Computed values

## Zr-Ir-Cu compound ZrIrCu<sub>2</sub> in I4/mmm, #139
r²SCAN results
unscreened free-electron (Drude) plasma energy: 4.81 eV
minimum Drude plasma frequency over polarization directions: 3.91 eV
lowest plasmon frequency: 15.32 eV
solar absorptance α<sub>s</sub> (opaque): 48 %
T<sub>vis</sub> of a 10 nm film: 15 %
hyperbolic spectral bandwidth Δ(ħω): 0.00 eV

## zinc-blende cobalt mononitride
r²SCAN results
unscreened free-electron (Drude) plasma energy: 4.87 eV
lowest plasmon frequency: 9.88 eV
localized surface plasmon resonance quality factor −ε<sub>1</sub>/ε<sub>2</sub> at 633 nm: 0.54
solar absorptance α<sub>s</sub> (opaque): 32 %
T<sub>vis</sub> of a 10 nm film: 19 %
average interband dielectric loss factor ε″ over the 800–2500 nm band: 49

## Ru-Pd-Ga compound RuPdGa<sub>2</sub> in Fm-3m, #225
r²SCAN results
unscreened free-electron (Drude) plasma energy: 5.32 eV
lowest plasmon frequency: 19.31 eV
solar absorptance α<sub>s</sub> (opaque): 45 %
T<sub>vis</sub> of a 10 nm film: 26 %
average interband dielectric loss factor ε″ over the 800–2500 nm band: 24

## Sc-Pt compound Sc<sub>3</sub>Pt<sub>5</sub> in Cmmm, #65
r²SCAN results
unscreened free-electron (Drude) plasma energy: 3.90 eV
minimum Drude plasma frequency over polarization directions: 3.18 eV
lowest plasmon frequency: 11.83 eV
localized surface plasmon resonance quality factor −ε<sub>1</sub>/ε<sub>2</sub> at 633 nm: 0.08
solar absorptance α<sub>s</sub> (opaque): 43 %
T<sub>vis</sub> of a 10 nm film: 26 %

## MnPd6Ge in P4/mmm
r²SCAN results
unscreened free-electron (Drude) plasma energy: 4.40 eV
minimum Drude plasma frequency over polarization directions: 4.20 eV
localized surface plasmon resonance quality factor −ε<sub>1</sub>/ε<sub>2</sub> at 633 nm: 0.01
solar absorptance α<sub>s</sub> (opaque): 37 %
T<sub>vis</sub> of a 10 nm film: 17 %
hyperbolic spectral bandwidth Δ(ħω): 0.00 eV

## Nb3Mo2Ir in Cmmm
r²SCAN results
unscreened free-electron (Drude) plasma energy: 4.91 eV
minimum Drude plasma frequency over polarization directions: 4.61 eV
lowest plasmon frequency: 11.70 eV
localized surface plasmon resonance quality factor −ε<sub>1</sub>/ε<sub>2</sub> at 633 nm: 0.26
solar absorptance α<sub>s</sub> (opaque): 34 %
T<sub>vis</sub> of a 10 nm film: 12 %

## Sc-Ni compound Sc<sub>3</sub>Ni<sub>4</sub> in R-3, #148
r²SCAN results
unscreened free-electron (Drude) plasma energy: 2.83 eV
minimum Drude plasma frequency over polarization directions: 2.67 eV
lowest plasmon frequency: 13.75 eV
localized surface plasmon resonance quality factor −ε<sub>1</sub>/ε<sub>2</sub> at 633 nm: 0.18
solar absorptance α<sub>s</sub> (opaque): 40 %
T<sub>vis</sub> of a 10 nm film: 26 %

## barium platinum zinc silicide (Ba<sub>2</sub>Pt<sub>6</sub>ZnSi) in R-3m, #166
r²SCAN results
unscreened free-electron (Drude) plasma energy: 2.69 eV
minimum Drude plasma frequency over polarization directions: 1.15 eV
lowest plasmon frequency: 19.80 eV
solar absorptance α<sub>s</sub> (opaque): 47 %
T<sub>vis</sub> of a 10 nm film: 25 %
hyperbolic spectral bandwidth Δ(ħω): 0.00 eV

## Fe3Rh4Zn in Pmmm
r²SCAN results
unscreened free-electron (Drude) plasma energy: 4.66 eV
minimum Drude plasma frequency over polarization directions: 4.39 eV
solar absorptance α<sub>s</sub> (opaque): 41 %
T<sub>vis</sub> of a 10 nm film: 15 %
hyperbolic spectral bandwidth Δ(ħω): 0.00 eV
average interband dielectric loss factor ε″ over the 800–2500 nm band: 23

## calcium copper nitride (CaCuN) in P4/mmm, #123
r²SCAN results
unscreened free-electron (Drude) plasma energy: 1.61 eV
minimum Drude plasma frequency over polarization directions: 0.99 eV
lowest plasmon frequency: 5.01 eV
solar absorptance α<sub>s</sub> (opaque): 70 %
T<sub>vis</sub> of a 10 nm film: 61 %
hyperbolic spectral bandwidth Δ(ħω): 0.00 eV

## MgRu5Al6 in Immm
r²SCAN results
unscreened free-electron (Drude) plasma energy: 3.76 eV
minimum Drude plasma frequency over polarization directions: 3.03 eV
lowest plasmon frequency: 22.08 eV
solar absorptance α<sub>s</sub> (opaque): 48 %
T<sub>vis</sub> of a 10 nm film: 27 %
hyperbolic spectral bandwidth Δ(ħω): 0.00 eV

## chromium monoarsenide (CrAs) in P6<sub>3</sub>/mmc, #194
r²SCAN results
unscreened free-electron (Drude) plasma energy: 3.05 eV
minimum Drude plasma frequency over polarization directions: 2.76 eV
lowest plasmon frequency: 20.14 eV
solar absorptance α<sub>s</sub> (opaque): 54 %
T<sub>vis</sub> of a 10 nm film: 30 %
hyperbolic spectral bandwidth Δ(ħω): 0.00 eV